First-principles data

- MoRhPt (space group I4mm), (110) surface, 7.7 Å film: GGA-PBEsol density of states within about 0.2 eV of the Fermi level 1.126 states/eV per atom
- La3In2 (space group Immm, #71), (010) facet, 11.1 Å thick: r²SCAN density of states within about 0.2 eV of the Fermi level 1.051 states/eV per atom